Calculated properties

Calculations on a near-interface O vacancy complexed with 2 H atoms at Al₂O₃/Al₀.₂₅Ga₀.₇₅N(0001) (0.8 Å into the amorphous Al2O3 from interface 1, the Ga face, (0001), of Al0.25Ga0.75N against Al2O3) with r²SCAN (remark: one site in one model; this method missed its lab check) yield a Ga-H bond length (charge state +2) of 1.688 Å, a harmonic Ga-H stretch wavenumber (charge state +2) of 1539 cm-1, an anharmonic Ga-H stretch wavenumber (charge state +2) of 1536 cm-1, a harmonic Ga-D stretch wavenumber (charge state +2) of 1096 cm-1 and an anharmonic Ga-D stretch wavenumber (charge state +2) of 1095 cm-1.